Calculated properties

formula & space group & measured & theory & remark & result \\
\hline
Cs4InF5 & I4 & - & hybrid DFT (HSE06) & doubtful: it includes the strain energy of another functional's geometry & formation energy from the elements -2.48 eV atom⁻¹ \\
SnSe$_2$ (tin diselenide) & R$\bar{3}$m & SnSe2 (CdI2 type, P-3m1): smallest direct gap 1.62 eV (single crystal, 300 K, forbidden direct transitions, optical absorption edge) & HSE06+D3(BJ) & doubtful & calculated lowest direct bandgap 1.037 eV \\
TaNbGe & I4mm & - & WC & - & N(E) within ~0.2 eV of E$_F$ 0.533 states/eV per atom; average band velocity magnitude at E$_F$ 4.783 10⁵ m/s \\
Nb$_3$C$_2$ & P$\bar{3}$m1 & - & DFT (r2SCAN) & - & ρλ along the c-axis 18.58 10⁻¹⁶ Ω m² \\